First-principles data

With DFT (LDA), we obtain for the (100) surface of TiNiSi2 (Pmmn) (7.7 Å film) (remark: doubtful: it includes the strain energy of another functional's geometry) a specific surface energy of 1.63 J m-2. With DFT (PBE), we obtain for the (112̄0) surface of InGaNAs (#156) (3.5 Å film) (remark: doubtful: it includes the strain energy of another functional's geometry) a specific surface energy of -0.12 J m-2. With DFT (PBEsol), we obtain for the (111) surface of MoIr₃ (#221) (8.9 Å film) a specific surface energy of 2.62 J m-2. Calculations on the (101) surface of CoNiSi₄ (#123) (9.2 Å film) with DFT (PBE) (remark: doubtful: it includes the strain energy of another functional's geometry) yield a specific surface energy of 1.25 J m-2. Calculations on the (010) surface of ScCu2InO4 (C2/m) (8.1 Å film) with MACE-MPA-0 (machine-learned potential) yield a specific surface energy of 0.95 J m-2. With PET-MAD-S 1.6 (machine-learned potential), we obtain for the (001) surface of VO₂(R) (5.4 Å film) a specific surface energy of 1.22 J m-2. With DFT (PBEsol), we obtain for the (010) surface of HfTa₃ (#65) (4.7 Å film) a specific surface energy of 2.33 J m-2. With r2SCAN+D3(BJ), we obtain for the (110) surface of Cs2MoTlF6 (Fm-3m) (6.8 Å film) (remark: doubtful: it includes the strain energy of another functional's geometry) a specific surface energy of 0.27 J m-2. With DFT (PBEsol), we obtain for the (10-10) surface of Ti2CN (R-3m) (4.3 Å film) a specific surface energy of 4.12 J m-2. With DFT (PBE), we obtain for the (010) surface of PtCuSn₂ (#58) (10.5 Å film) (remark: doubtful: it includes the strain energy of another functional's geometry) a specific surface energy of 0.89 J m-2. Calculations on the (101̄1) surface of PdIr (#166) (9.4 Å film) with r2SCAN+SOC (remark: doubtful: it includes the strain energy of another functional's geometry) yield a specific surface energy of 2.08 J m-2. Calculations on the (101̄0) surface of Mg₃SSe₂ (#164) (9.8 Å film) with PET-OMat-S+D3(BJ) (machine-learned potential) yield a specific surface energy of 1.36 J m-2. Calculations on the (112̄0) surface of MgTiB₄ (#191) (4.5 Å film) with DFT (LDA) yield a specific surface energy of 3.71 J m-2. Calculations on the (11-20) surface of Si2CGe (R3m) (8.5 Å film) with PBE+D3(BJ) (remark: doubtful: it includes the strain energy of another functional's geometry) yield a specific surface energy of 0.63 J m-2. With SevenNet-l3i5 (machine-learned potential), we obtain for the (010) surface of PdNiSi₂ (#26) (11.7 Å film) a specific surface energy of 1.83 J m-2. With DFT (PBEsol), we obtain for the (11-20) surface of Y2Sc2Si3 (P-6m2) (9.4 Å film) a specific surface energy of 1.13 J m-2. Calculations on the (111) surface of L12 Ag₃Mg (7.2 Å film) with EAM (force field) yield a specific surface energy of 0.76 J m-2. With DFT (LDA), we obtain for the (100) surface of Zn₅S₃SeTe (#44) (5.9 Å film) (remark: doubtful: it includes the strain energy of another functional's geometry) a specific surface energy of 0.57 J m-2. Calculations on the (0001) surface of beta-Si₃N₄ (#176) (5.8 Å film) with DFT (LDA) (remark: doubtful: it includes the strain energy of another functional's geometry) yield a specific surface energy of 3.00 J m-2. Experimentally, Si3N4 (phase not stated) has a mean surface energy of 1.8 J/m² (powder, clean, not oxidised). With DFT (PBE), we obtain for the (112̄0) surface of HfZrN₂ (#187) (9.5 Å film) a specific surface energy of 2.44 J m-2. Calculations on the (112̄0) surface of WMoB₄ (#160) (4.5 Å film) with DFT (PBE) (remark: doubtful: it includes the strain energy of another functional's geometry) yield a specific surface energy of 3.00 J m-2. With DFT (PBEsol), we obtain for the (010) surface of GaAlB₂N₄ (#8) (4.2 Å film) a specific surface energy of 1.61 J m-2. With DFT (r2SCAN), we obtain for the (111) surface of NaTh₃ (#221) (11.4 Å film) a specific surface energy of 0.83 J m-2. With DFT (PBEsol), we obtain for the (100) surface of C54-TiSi₂ (3.6 Å film) (remark: doubtful: it includes the strain energy of another functional's geometry) a specific surface energy of 2.17 J m-2. Calculations on the (010) surface of SnGe₄STe₄ (#8) (8.4 Å film) with DFT (LDA) (remark: doubtful: it includes the strain energy of another functional's geometry) yield a specific surface energy of 0.41 J m-2. With PBE+D3, we obtain for the (010) surface of BaSeS (#9) (4.9 Å film) (remark: doubtful: it includes the strain energy of another functional's geometry) a specific surface energy of 0.54 J m-2. Calculations on the (010) surface of Cd4SeTe3 (Cm) (6.9 Å film) with DFT (PBE) yield a specific surface energy of 0.19 J m-2. With DFT (PBE), we obtain for the (11-20) surface of ZrTiGe2 (R-3m) (3.8 Å film) a specific surface energy of 1.65 J m-2. With DFT (PBEsol), we obtain for the (0001) surface of trigonal Te (P3121) (11.9 Å film) a specific surface energy of 0.33 J m-2. Calculations on the (100) surface of HfTiN (Pmn21) (4.7 Å film) with DFT (PBE) yield a specific surface energy of 2.35 J m-2. Calculations on the (101̄1) surface of LaAu₂ (#191) (10.8 Å film) with DFT (r2SCAN) yield a specific surface energy of 0.80 J m-2. With DFT (r2SCAN), we obtain for the (010) surface of RuNiSi₂ (#31) (16.4 Å film) a specific surface energy of 2.93 J m-2.